Calculated properties

Q: What does MEAM (force field) give for α-Ti in P6₃/mmc?
A: The relative energy vs. the P6/mmm polymorph is -143.6 meV/atom.

Q: What does r²SCAN give for face-centered cubic Nb (remark: doubtful: it includes the strain energy of another functional's geometry)?
A: The relative energy vs. the P6/mmm polymorph is 140.6 meV/atom.

Q: What does PBEsol give for WS₃ in Pm-3m (remark: doubtful)?
A: The relative energy vs. the P6/mmm polymorph is 34.75 meV/atom.

Task: estimate the PBE result for face-centered cubic Hg in Fm-3m.
Answer: relative energy vs. the P6/mmm polymorph 16.62 meV/atom

Task: estimate the PBEsol result for CaAl₂ in P6/mmm (started as P-3m1) (remark: doubtful: it includes the strain energy of another functional's geometry).
Answer: relative energy vs. the P6/mmm polymorph -2.43 meV/atom

Task: estimate the rev-vdW-DF2 result for hcp Zr (remark: doubtful: it includes the strain energy of another functional's geometry).
Answer: relative energy vs. the P6/mmm polymorph 8.14 meV/atom